Simulation summary

Crystal  Symmetry  System  Theory  Remark  Lowest zone-center optical phonon frequency (negative if imaginary) [cm-1]
Ti2SiO  R3m  -  MACE-MPA-0 (machine-learned potential)  doubtful: it relaxed to a cell whose proportions differ from the given one's by over 8%  141.2
Ni$_{6}$FeSb (nickel iron antimonide)  No. 65  -  hybrid DFT (HSE06)  doubtful  99.04
TaZrN$_{2}$ (tantalum zirconium nitride)  No. 26  -  DFT (PBEsol)  -  96.68
chalcopyrite CuInTe$_{2}$  -  -1% biaxial strain in the (110) plane  PET-OMAD-S (machine-learned potential)  -  44.67